Computed values

When missing O atom with N added, near the boundary of amorphous HfO₂ on amorphous Al₂O₃ (0.1 Å into the a-Al₂O₃ from interface 1) is calculated with HISS (remark: one site in one model; the defect moves or rebonds away from this site; includes a wider rearrangement of the stack; an unsure charge correction; its depth differs with its charge; the same calculation in HSE06 missed its lab check), the transition level above valence band of amorphous HfO2 (+4/+2) is 1.99 eV.

When an O vacancy with added N near the interface of amorphous HfO2 on amorphous SiO2 (2.7 Å into the amorphous HfO2 from interface 1) is calculated with r2SCAN (remark: one site in one model; a metastable level in HSE06; the glass itself may hold the carrier; the defect moves or rebonds away from this site; includes a wider rearrangement of the stack; the same calculation in HSE06 missed its lab check), the transition level above valence band of amorphous HfO2 (+3/+2) is 0.83 eV and the transition level above valence band of amorphous HfO2 (+2/+1) is 0.68 eV.